| Formula | Symmetry | System | Method | Remark | Result |
|---|---|---|---|---|---|
| Si dangling bond (backed by three O) with Sb in place of the Si near the interface of SiO2 on Si0.5Ge0.5(001) strained to Si | - | 3.2 Å into the amorphous SiO2 from interface 2 | HISS | one site in one model; not checked against measurements | passivation reaction energy (negative if exothermic) exchanging atoms with rhombohedral Sb and Si (Fermi level at mid-gap of Si0.5Ge0.5) 1.62 eV |
| Si(100)-(2×1), with one F on each dimer atom | - | C atom (bonded to 3 H and Al; C-Al 1.95 Å) of intact adsorbed AlMe3, coverage 0.85 per nm² | r2SCAN ΔSCF on r2SCAN+rVV10 geometries | its lab check passed, but had no case like this; at best metastable, as a reacted form is lower | C 1s BE (vs. E_vac of the adsorbate-free surface, one-point calibration to experiment) 288.44 eV |
| m-hafnium(IV) oxide | - | hafnium-site silicon next to lithium in an interstitial position, in its lowest form at each charge | DD-r2SCAN | not checked against measurements | relaxation volume ΔV_rel of the -1 charge state, Fermi energy at the valence band edge 11.0 Å³; V_rel (q = -1, EF = CBM) 9.7 Å³; ∂E^f/∂ε_biax, (001) plane, tensile ε > 0, q = -1, EF = VBM -214 meV/%; strain derivative of the defect formation energy under uniaxial tension along [100], charge state -1, Fermi level at the VBM -151 meV/% |
| hydroxylated α-Al2O3 (0001) facet with bridge-bonded OH at a surface concentration of 15.3/nm² | - | Si atom (in a molecule with no bond to the surface; bonded to H and 3 N) of intact adsorbed SiH(NMe2)3, coverage 0.73 per nm² | HSE06 ΔSCF on r2SCAN+rVV10 geometries | not checked against measurements | Si 2p3/2 core-level shift with respect to Si with H and 3 N neighbors in free SiH(NMe2)3 -0.83 eV |
| C_O with added F near the a-Al2O3/a-InGaZnO4 interface | - | 1.2 Å into the amorphous InGaZnO4 from interface 1 | HISS | one site in one model; a nearby site is lower; a lower state of another sort isn't counted; includes a wider rearrangement of the stack; an unsure charge correction; its depth differs with its charge; not checked against measurements | dissociation energy for release of a free F atom, defect charge q = +5 in both initial and final states 6.70 eV |
| amorphous oxide of In and Ga in the atomic ratio 1:5 | - | O atom (neighbours Ga at 1.81 Å (which has 4 O), Ga at 1.82 Å (4 O)), defect-free, quenched sample 8, 1 eV broadening, energy scale calibrated to ZnO's measured peak | r2SCAN with half a core hole | not checked against measurements; a learned potential made the glass | O K-edge XANES peak height (absolute cross section, peak 1 of 4) 1.07 Mb; O K-edge XANES peak height (absolute cross section, 2nd of 4 peaks) 0.87 Mb; σ_abs at the 3rd of 4 O K-edge peaks 0.68 Mb; O K-edge NEXAFS peak height (absolute cross section, 4th of 4 peaks) 0.61 Mb |
| amorphous In-Ga-Zn-O (In:Ga:Zn = 10:1:1) | - | O atom (bonded to 2 In and 1 Ga at 2.07 to 2.28 Å), defect-free, quenched sample 7 | LAK on r2SCAN geometries | such values missed their lab check; a learned potential made the glass | ¹⁷O NMR quadrupolar coupling parameter C_Q -3.99 MHz |
| amorphous oxide of In and Zn in the atomic ratio 1:3 | - | O atom (bonded to 4 Zn; 2.96 Å from the defect) at interstitial H (charge -1; as a hydroxyl; nearest metals Zn at 2.4 Å, Zn at 2.4 Å, Zn at 2.7 Å, Zn at 2.8 Å and Zn at 2.9 Å) | HSE06 on r2SCAN geometries | such values missed their lab check; a learned potential made the glass; it may ionize in a larger cell; metals trap two of the electrons, and in HSE06 such forms are almost never as stable as charge +1; includes a lasting rearrangement of the glass | ¹⁷O NMR quadrupolar coupling parameter C_Q -2.21 MHz |
| amorphous In-Ga oxide (In:Ga = 2:1) | - | In atom (bonded to 5 O; 3.71 Å from the defect) at interstitial H (charge -1; as a hydroxyl; nearest metals In at 2.8 Å, In at 2.9 Å, Ga at 2.9 Å, In at 3.0 Å and In at 3.1 Å) | LAK on r2SCAN geometries | such values missed their lab check, which had only other elements; a learned potential made the glass; metals trap two of the electrons, and in HSE06 such forms are almost never as stable as charge +1; includes a lasting rearrangement of the glass | QCC C_Q for In-115 185 MHz |
| columbium carbide | No. 225 | carbon-site silver | RPBE on r2SCAN geometries | not checked against measurements; the ideal crystal is unstable in this method | solution energy of Ag relative to bulk Ag and diamond 4.72 eV |
| amorphous In-Ga-Zn-O (In:Ga:Zn = 2:3:1) | - | O atom (bonded to 1 In and 2 Ga at 1.82 to 2.26 Å) (the lower in coupling of 2 such), defect-free, quenched sample 3 | r2SCAN with semicore states | such values missed their lab check; a learned potential made the glass | ¹⁷O NMR quadrupolar coupling parameter C_Q 4.89 MHz |
| Zn2SiO4 (amorphous) | - | reaction Si-O + HCl → Si-Cl + H-O of one molecule with one Si-O bond, at one 1.63 Å bond picked as typical, with the attacked Si bonded to 4 O, and the leaving O to 1 Si and 2 Zn at angles of 122° and 129° to the bond | PBE0-D3(BJ) on r2SCAN+rVV10 geometries | a learned potential made the glass | calculated Eg (Γ point, unreacted cell without the molecule) 4.85 eV |
| H-terminated Ge(111) surface, one H atop each top Ge atom, after Br substitution of 4.8 H nm⁻² | - | 1.25 nm² cell | r2SCAN+rVV10 | this method missed its lab check on level shifts | VBM of the upper half of the slab vs. vacuum -5.61 eV; local LUMO energy in the slab's upper half (vacuum level as zero) -4.84 eV |
| N2O* → N2* + O* on Ru(0001) already carrying 9.8 × 10¹⁴ CO/cm² | - | 1.02 nm² cell | RPBE//rev-vdW-DF2 | - | activation energy of the reverse reaction from the separately adsorbed products 3.27 eV; transition-state energy referenced to the vapor-phase reactant 1.10 eV; ΔΔE_TS (covered − clean, each vs. gas phase) 1.22 eV |
| cobalt monoaluminide | No. 221 | under a constant hydrostatic pressure of 8 GPa, in tension along [111], other stresses relaxed, stress and strain counted from the hydrostatic state | RPBE | not checked against measurements | theoretical tensile strength, taken at the first true-stress peak 31.3 GPa; engineering tensile strain at peak stress 25 % |
| α-cristobalite SiO2(101) surface with 4.9 single silanol groups per nm² | - | band of the bend of OH bonded to B (mixed with the B-O stretch of OH bonded to B; the lower in wavenumber of 2 such; one mode per cell) at the reacting site before the step B-O-H* + HfCl4 → B-O-HfCl3* + HCl (earlier: BCl3 binds at O-H and loses Cl as HCl, then H2O replaces the grafted group's Cl with OH, releasing HCl (twice)), 1.6 nm² cell | r2SCAN+rVV10 | such values missed their lab check in r2SCAN+rVV10 | band position (harmonic approximation) 1049 cm⁻¹ |
| SiH3Cl adsorbed at Co/Si-terminated CoSi(100) with 1.3 nm⁻² of pre-adsorbed iPr-amd | - | 1.56 nm² cell, iPr-amd: N,N'-diisopropylacetamidinate | optB88-vdW//rev-vdW-DF2 | the same calculation in rev-vdW-DF2 missed its lab check on clean surfaces; it may split as it lands | adsorbate binding energy (negative = attractive) -1.63 eV |
| the gas-phase ion-pair formation e⁻ + MnCp(CO)(PH3) → MnCp(PH3)⁻ (as loosely held pieces) + CO⁺ + e⁻ | - | - | ωB97M-V//ωB97X-D3(BJ) | not checked against measurements; a ground state's spin is unsure | reaction threshold energy from thermochemistry at 0 K 14.51 eV |
| SiHCl3 on Si-terminated Mo3Si(110) with 3.7 preadsorbed PF3 per nm² | - | 1.35 nm² cell | rev-vdW-DF2 | this method missed its lab check on clean surfaces; it binds differently on the clean surface | change in adsorption energy relative to the clean surface (positive = weaker binding) -0.06 eV |
| wurtzite gallium mononitride | - | gallium-site indium next to the gallium vacancy, net spin 2 μB at charge +1 and 3 μB at charge 0 | DD-r2SCAN | the same atoms are lower as another defect; may be a broken-symmetry spin state; the spin is unsure; the carrier's state changes on the way, so the curve is extrapolated; the carrier changes its orbital on the way; such barriers missed their lab check, and real ones can be far lower | activation barrier for capture of an electron at charge +1, Marcus model 2.48 eV |
| β-Si3N4 | P63/m | Mg on Si's site next to P on Si's site, charge +1, spin 1, about C1 symmetry, nucleus: Si with 4 N at 1.72 to 1.74 Å, 3.54 Å from the atom with the most spin | HSE06 hybrid DFT | - | net spin within the atom's Voronoi cell 0.000 electrons; spin-up minus spin-down s occupation in the atom's PAW sphere -0.004 electrons; p-projected spin magnetization within the atom's PAW sphere -0.008 electrons; integrated d spin density inside the atomic PAW sphere 0.006 electrons |
| clean Ir(111) | - | ordered monolayer of the sulfonic acid C12H26O3S (R-SO3H → RSO3* + ½ H2, R = dodecyl), 3.93 molecules per nm², 1 per cell | r2SCAN+rVV10 on rev-vdW-DF2 geometries | this kind of calculation missed its lab check; such changes were mostly too negative | work function difference (coated minus uncoated) -0.37 eV |
| amorphous oxide of In and Zn in the atomic ratio 5:1 | - | In atom (with a share of the trapped electrons; neighbours O at 2.06, 2.22, 2.23 and 2.37 Å; nearest metal In at 2.93 Å; 1.95 Å from the defect) at an O vacancy holding one H (charge -1; as H on metal; the missing O was bonded to 3 In; nearest metals In at 1.7 Å, In at 1.9 Å, In at 2.3 Å, Zn at 3.0 Å and In at 3.8 Å) | HSE06 on r2SCAN geometries | such values missed their lab check, which had only other elements; a learned potential made the glass; it may ionize in a larger cell; metals trap two of the electrons, and in HSE06 such forms are almost never as stable as charge +1 | QCC C_Q for In-115 -199 MHz; quadrupole asymmetry parameter η 0.87 |
| gallium monoarsenide | No. 216 | interstitial beryllium at the 30° Shockley partial with an gallium core, Burgers vector 1/6⟨112⟩, line along ⟨110⟩, glide plane (111), core structure: glide set, with its core atoms paired along the line, one defect per 16.0 Å of line | HSE06 on r2SCAN geometries | not checked against measurements | equilibrium charge state q at the dislocation core for EF = E_VBM + Eg/2 2 e; thermodynamically stable defect charge state in bulk, midgap Fermi level 2 e; (+2/0) transition level above the bulk valence band maximum for the defect in bulk material 0.76 eV |
| freestanding (010)-oriented nonpolar Pbcn ZrO2 thin film with a thickness of 6 cation layers | - | indexed on a 5.0 × 5.6 × 5.2 Å cell, bare | r2SCAN+rVV10 | not checked against measurements; the Pbcn crystal isn't quite a minimum; it may have no barrier to the lower form; only metastable | average metal–oxygen bond distance for surface O bonded to 3 cations 2.05 Å; mean net Bader charge of surface O coordinated to 3 metal atoms -1.29 e |
| interstitial O near the SiO2/Al0.25Ga0.75N interfaces on both polar faces | - | 5.1 Å into the Al0.25Ga0.75N from interface 2, the N face, (000-1), of Al0.25Ga0.75N against SiO2, bonded to 2 Al + 2 Ga at charge +2, bonded to 3 Al at charge -2 | r2SCAN meta-GGA | one site in one model; a metastable level in HSE06; the same calculation in HSE06 missed its lab check | ε(0/-1) − E_VBM, Al0.25Ga0.75N 2.49 eV |
| silicon carbodiimide nitride | No. 41 | carbon-site indium | HSE06 hybrid DFT | a charge may not be stable; the carriers may be the host's own; the host's gap may be too narrow; not checked against measurements | (−/2−) level relative to the valence band maximum 4.48 eV; (−/2−) level's depth below the conduction band minimum 1.31 eV; (2−/3−) level relative to the valence band maximum 4.52 eV; (2−/3−) level's depth below the conduction band minimum 1.26 eV |
| aqueous oxidation of the Si-B bond of SiH2(OH)-BH3⁻ (a cluster model of boron-doped silicon) by H2O2 with HF | - | 3 further explicit waters, etchant at 1 mol/L, its parts already together, one-step oxidation | ωB97M-V/SMD//B3LYP-D4 | this method missed its lab check; another of the molecules may react from a side branch more easily; B3LYP-D4 and ωB97M-V disagree, so the saddle may be misplaced; probably too high, as this functional overestimates saddles with a long O-O bond | ΔG‡(25 °C, largest rise from reactants or any earlier minimum) 133.8 kJ mol⁻¹; base-10 logarithm of the per-bond Eyring rate in s⁻¹ at 25 °C and a pre-associated etchant concentration of 1 mol L⁻¹ -10.6 |
| amorphous In-Ga oxide (In:Ga = 1:2) | - | O atom (bonded to 3 In; 3.46 Å from the defect) at an O vacancy (charge 0; the missing O was bonded to 3 Ga; nearest metals Ga at 1.5 Å, In at 2.2 Å, Ga at 2.8 Å, Ga at 2.9 Å and Ga at 3.4 Å) | LAK on r2SCAN geometries | such values missed their lab check; a learned potential made the glass | ¹⁷O NMR quadrupolar coupling parameter C_Q 5.13 MHz |
| the reaction cyclo[CCH2CHCHCCH2CHCH]* + O* → cyclo[CCH2CHCHCCHCHCH]* + OH* on Rh(100) | - | - | rev-vdW-DF2 | not checked against measurements | reaction energy for separately adsorbed reactants and products -0.14 eV |
| metal–ferroelectric–metal stack (P4mm PbZr0.5Ti0.5O3 (001) film, TiN (001) electrodes, short-circuited) | - | 16 cation planes thick, ending in (Zr,Ti)O2 below and PbO above, ordered alloy, rock-salt TiN strained to fit the film, abrupt single-domain model, polarized away from the top interface | r2SCAN+rVV10 | not checked against measurements; the electrode is strained by up to 5.5% | relative change in out-of-plane lattice spacing from bulk to film center at the same in-plane lattice -0.3 % |
| first TS on the Ge–Si cleavage pathway for F⁻ attack on the SiGe model cluster GeH2(SiH3)-SiH3 in aqueous solution | - | 1 further explicit water, etchant at 1 mol/L, direct path with no adduct; at this point: Ge-F forms, Ge-O forms and Ge-Si breaks | B3LYP-D4/C-PCM | - | Ge–Si_LG distance (LG: leaving group) 3.946 Å; imaginary frequency (absolute value) 77 cm⁻¹ |